Computed values

Compound	Space group	Method	Result
KPbCuCl4	P21/m	r2SCAN+rVV10	average partial charge on potassium by Bader partitioning 0.87 e; average partial charge on lead by Bader partitioning 1.31 e; average partial charge on copper by Bader partitioning 0.61 e; average partial charge on chlorine by Bader partitioning -0.70 e
BaF₂OSe₂SrTi₂	I4mm	r²SCAN	average partial charge on barium by Bader partitioning 1.56 e; average partial charge on strontium by Bader partitioning 1.64 e; average partial charge on titanium by Bader partitioning 1.39 e; average partial charge on oxygen by Bader partitioning -1.44 e; average partial charge on selenium by Bader partitioning -1.40 e; average partial charge on fluorine by Bader partitioning -0.86 e
GeTaW	P6̄2m	r²SCAN	average partial charge on tantalum by Bader partitioning 1.10 e; average partial charge on tungsten by Bader partitioning -0.13 e; average partial charge on germanium by Bader partitioning -0.97 e
InRuY₂	P4/mmm	r²SCAN	average partial charge on yttrium by Bader partitioning 1.51 e; average partial charge on ruthenium by Bader partitioning -1.92 e; average partial charge on indium by Bader partitioning -1.09 e